formula, space group, case, functional, remark, calculated band gap [eV], expt.
A15 Zr₃Hg, -, -, DFT-LDA, -, 0.00, -
ordered LiIn₀.₅Ga₀.₅O₂, No. 10, -, DFT (PBEsol), -, 2.81, -
KAuO₂ (potassium aurate), No. 63, -, DFT (PBEsol), doubtful, 1.46, -
YSc4N5, C2/m, -2% biaxial strain in the (001) plane, DFT-LDA, -, 0.00, -
ordered Sn₀.₇₅Si₀.₂₅O₂, No. 12, -, PBE0@PBE, -, 3.49, -
ScSb₃SeTe₅, No. 8, -, DFT-LDA, -, 0.37, -
HfN (hafnium nitride), No. 194, +1% biaxial strain in the (0001) plane, DFT (PBEsol), -, 0.00, "unstrained HfN (Fm-3m): band gap = 0 eV (a metal, no gap)"
ordered Hf₀.₂₅Zr₀.₇₅O₂, No. 25, -, HSE06+D3(BJ), -, 5.78, -
Sb₃GaAs₄, No. 160, -, DFT (PBE), -, 0.17, -
AlTaO₄ (aluminum tantalate), No. 115, -, GW (G0W0 from PBEsol), -, 4.81, -
GaSbN2, P3m1, at 0.5 GPa, B3LYP, -, 0.89, -
anatase-type tin dioxide, No. 141, -, mBJ, -, 3.17, SnO2 (P42/mnm): band gap = 3.5 eV (n-type electrode)